First-principles data

According to r2SCAN meta-GGA, delafossite AgLuO2 (at 600 K) has a frequency below which heat is carried (50%) of 73 cm-1 and a frequency below which heat is carried (90%) of 196 cm-1. According to HSE06 hybrid DFT, LaSr2SbO6 [R-3, No. 148] has an electronic permittivity of 3.60, a refractive index of 1.90, a birefringence of 0.035, a reflectance below the gap of 0.096 and an electronic polarisability of 16.9 Å³ per formula unit. According to r2SCAN meta-GGA, Y3LiSi2O8F2 [C2/c, No. 15] has a highest polar longitudinal frequency of 1026 cm-1. At the r2SCAN meta-GGA level, Heusler AlMnNi2 (remark: without LO-TO splitting) shows a highest zone-center phonon frequency of 322 cm-1. According to r2SCAN meta-GGA, Nd4Na5Si4O16F [I-4, No. 82] has a refractive indices for light polarised (across c) of 1.730 and a refractive indices for light polarised (along c) of 1.741. At the HSE06 with spin–orbit coupling level, valence-band holes in HfS2 [P2_1/m, No. 11] shows a Seebeck coefficient at 300 K (doping 1e+18 per cm³) of 510 μV/K, a Seebeck coefficient at 300 K (doping 1e+19 per cm³) of 315 μV/K, a Seebeck coefficient at 300 K (doping 1e+20 per cm³) of 146 μV/K and a Seebeck coefficient at 300 K (doping 1e+21 per cm³) of 69 μV/K. According to HSE06 with spin–orbit coupling, holes in LiIrSn4 [I4/mcm] has a Seebeck coefficient at 900 K (doping 1e+18 per cm³) of -14 μV/K, a Seebeck coefficient at 900 K (doping 1e+19 per cm³) of -14 μV/K, a Seebeck coefficient at 900 K (doping 1e+20 per cm³) of -10 μV/K and a Seebeck coefficient at 900 K (doping 1e+21 per cm³) of 26 μV/K. At the r2SCAN meta-GGA level, Y11Nb3O24 [P1] (remark: signs depend on the cell's orientation) shows an ions' part of the Pockels coefficient (r33) of 2.99 pm/V, an ions' part of the Pockels coefficient (r43) of 2.34 pm/V, an ions' part of the Pockels coefficient (r32) of 2.00 pm/V, an ions' part of the Pockels coefficient (r41) of -1.65 pm/V, an ions' part of the Pockels coefficient (r11) of -1.28 pm/V and an ions' part of the Pockels coefficient (r22) of 1.38 pm/V.